r2SCAN with spin-orbit coupling, ΔSCF scaled to measurement run on rubidium zirconate (Rb2ZrO3) (Cmcm), ion: Bi3+ finished: A-band (¹S_0 → ³P_1) absorption energy E_A of trivalent bismuth = 3.16 eV, Bi(III) photoluminescence (PL) energy = 1.82 eV
VASP (PBE) run on ⅔ H + ⅓ Br on the C face of 3C-SiC(111) finished: energy of grafting = 0.252 eV per site, surface ionization potential = 5.35 eV, χ = 4.00 eV
VASP (PBEsol) run on +0.52%-strained InP with Cd doping of 1.2×10¹⁵ cm⁻³ finished: binding energy = 37.1 meV, rms radius r_rms = 2.77 nm, freeze-out temperature = 73.7 K
Our DFT code (r2SCAN) run on SnO, doped with 10^17.4 cm⁻³ Na, grown at 610 °C with anion share 1 (remark: in holes, at the solubility limit) finished: log10 of the maximum achievable doping in cm⁻³ = 20.00